Calculated properties

* gas-phase reaction BMe3(NMe3) → BMe3 + NMe3: PBE0-D3(BJ) reactant B-N distance to the leaving group 1.724 Å, total Wiberg-Mayer bond index to the leaving ligand 0.63, relaxed force constant of the bond that breaks 111 N/m, Σq_Bader over the atoms of the leaving ligand, reactant state 0.08 e, unrelaxed electronic dissociation energy 178 kJ/mol